DFT results

compound, symmetry, case, method, remark, result
orthorhombic TaSi2, "Cmcm, #63", -, DFT-LDA, -, density of states N(E) averaged over approximately E_F ± 0.2 eV 0.409 states/eV per atom
hexagonal LaSi2, "P63mc, #186", -, WC, -, density of states N(E) averaged over approximately E_F ± 0.2 eV 0.563 states/eV per atom
monoclinic Na2Ge2O5, "C2/m, #12", using the Na2Ti2O5 cell parameters, PBE0, -, theoretical band gap E_g 3.22 eV
trigonal Al3PBi2, "P3m1, #156", -, HSE, doubtful: it includes the strain energy of another functional's geometry, formation energy from the elements -0.15 eV/atom